First-principles data

- Mg3Pt4Au2Ga2Bi (I4/mmm): r²SCAN theoretical band gap 0.00 eV
- Ba8O(O2)7 (P4/nmm): DD-RSH-CAM with spin-orbit coupling theoretical band gap 4.28 eV
- CdZn3As2Cl2 (Pmc21): r2SCAN+rVV10 theoretical band gap 1.78 eV
- AlCa (Cmcm, no. 63): r²SCAN theoretical band gap 0.00 eV
- CsRbBa3PtHfTa2O13 (Cmcm): HSE06 theoretical band gap 2.90 eV
- LuYO3 (P63/mmc): HSE06 theoretical band gap 4.83 eV
- Al₈Mg₈LaSr₂CsN₁₆ (I4/m, no. 87): HSE06 theoretical band gap 2.82 eV
- 1T-SnSe₂ (P3̄m1, no. 164): HSE06 theoretical band gap 1.30 eV [measured: band gap 1.0 eV (CdI2 type (C6), indirect)]
- W₃Na₂S₄ (R3̄, no. 148): HSE06 theoretical band gap 2.32 eV
- TiMnLi₂O₄ (P4₁22, no. 91): r2SCANh theoretical band gap 2.62 eV
- AlPtNb (P6₃/mmc, no. 194): HSE06 theoretical band gap 0.00 eV
- BiHf8Zr7O32 (Cmm2): HSE06 theoretical band gap 2.12 eV
- MgCu₂O₄ (I4₁/a, no. 88): HSE06 theoretical band gap 2.12 eV
- NaBe4NbO7 (P63mc): G0W0 with spin-orbit coupling theoretical band gap 5.72 eV
- Mn₇Cr₂Si₂B₉ (Cmcm, no. 63): r²SCAN theoretical band gap 0.00 eV
- In₃AsTe₃ (I4̄3m, no. 217): r2SCAN+rVV10 theoretical band gap 1.03 eV